{"compound": "Sc3VO6", "space_group": "No. 148", "system": "Hf atom occupying a vanadium lattice site (site 2 of 2), 1 in 4", "method": "PBEsol", "density of states within about 0.4 eV of the Fermi level [states/eV per atom]": 0.273, "spin polarisation near the Fermi level [%]": 99.84, "net spin moment of the cell [μB]": 7, "largest spin moment on one atom [μB]": 1.796}
{"compound": "Mn2Rh3Sb (10-10)", "space_group": "No. 164", "system": "7.5 Å film", "method": "r2SCAN", "work function [eV]": 4.19}
{"compound": "HoAg2In", "space_group": "Fm-3m", "system": "Mg substituting for In, 1 in 8", "method": "MS0", "remark": "doubtful: the cells may be in different spin or electronic states, so their differences needn't come from the stated change", "density of states within about 0.4 eV of the Fermi level [states/eV per atom]": 1.137, "spin polarisation near the Fermi level [%]": -31.42}
{"compound": "PdCo2NiGe2", "space_group": "P3m1", "system": "(11-20) surface, 8.0 Å film", "method": "PBEsol", "net magnetic moment [μB/atom]": 0.30}
{"compound": "CrPd4Au4 (1 0 0)", "space_group": "No. 139", "system": "8.4 Å film", "method": "HSE06", "remark": "not the ground state", "work function [eV]": 4.82}
{"compound": "ZrCu9In2", "space_group": "No. 166", "system": "neutral In vacancy, 36-atom cell, from the pure elements", "method": "MACE-MPA-0 (machine-learned potential)", "formation energy [eV]": 1.27}
{"compound": "La6SeSO6", "space_group": "No. 146", "method": "SevenNet-0 (machine-learned potential)", "volume [Å³/atom]": 22.0}
{"compound": "Pd2Ni3GeSi3", "space_group": "Amm2", "system": "(010) surface, 10.7 Å film", "method": "PBEsol+DMFT", "largest lasting moment of a d shell in the paramagnet [μB]": 0.041, "largest instantaneous moment of a d shell [μB]": 0.974, "mass enhancement of the quasiparticles": 1.102}